r2SCAN on HSE06 geometries gives a Ta interstitial (Ta_i) in c-Si (charge 0, spin 1/2, about C3v symmetry, nucleus: Si with 4 Si at 2.32 to 2.35 Å, 4.84 Å from the atom with the most spin) (remark: sensitive to the k-mesh; the isotropic part lacks core polarization) an isotropic ²⁹Si hyperfine parameter A_iso of -54.1 MHz and an anisotropic ²⁹Si hyperfine constant b (A∥ = a + 2b) of -4.61 MHz.
DD-PBE0 on HSE06 geometries predicts that Si-site Ti (Ti_Si) in sinoite (Si2N2O) (charge -2, spin 1, about C1 symmetry, nucleus: Si with 1 O at 1.64 Å and 3 N at 1.65 to 1.75 Å, 3.07 Å from the atom with the most spin) (remark: this charge is never the stable one; the ground state is unsure; the isotropic part lacks core polarization) has an isotropic ²⁹Si hyperfine parameter A_iso of -22.1 MHz and an anisotropic ²⁹Si hyperfine constant b (A∥ = a + 2b) of -0.82 MHz.
PBEsol on HSE06 geometries predicts that the As–B complex (As_Si–B_Si) in α-quartz SiO2 (charge +1, spin 1/2, about C1 symmetry, nucleus: Si with 4 O at 1.60 to 1.65 Å, 3.32 Å from the atom with the most spin) (remark: HSE06, which gave the structure, may spread the hole too far; the isotropic part lacks core polarization) has an isotropic ²⁹Si hyperfine parameter A_iso of 11.1 MHz and an anisotropic ²⁹Si hyperfine constant b (A∥ = a + 2b) of -0.64 MHz.
hybrid DFT (HSE06) gives C on Si's site next to O on N's site in beta-Si3N4 (P63/m) (charge -2, spin 1/2, on the N site with 3 Si at a mean 1.74 Å, about C1 symmetry, nucleus: Si with 4 N at 1.72 to 1.74 Å, 2.51 Å from the atom with the most spin) (remark: the isotropic part lacks core polarization) an isotropic ²⁹Si hyperfine parameter A_iso of -10.3 MHz and an anisotropic ²⁹Si hyperfine constant b (A∥ = a + 2b) of -0.95 MHz.
r2SCAN on HSE06 geometries gives Si-site In (In_Si) in 4H-SiC (4H polytype, charge 0, spin 1/2, on the hexagonal site of Si, about C1 symmetry, nucleus: Si with 4 C at 1.85 to 1.89 Å, 1.85 Å from the atom with the most spin) (remark: the isotropic part lacks core polarization) an isotropic ²⁹Si hyperfine parameter A_iso of 16.3 MHz and an anisotropic ²⁹Si hyperfine constant b (A∥ = a + 2b) of 0.31 MHz.